ordered W0.5Mo0.5Si2 [C2/m], -3% equibiaxial strain in (001); PBE; density of states within about 0.2 eV of the Fermi level: 0.097 states/eV per atom